DFT results

zinc-blende cadmium sulfide(110) (F-43m), 12.5-Å-thick slab; PBE0@PBE; calculated direct band gap: 3.149 eV; vs measured: bulk CdS (cubic, F-43m): band gap 2.5 eV (direct)